compound  space group  functional  formation energy [eV/atom]
Cu2 Ge1 S2 Te2 Zn1  Fmm2  r2SCAN+rVV10  -0.32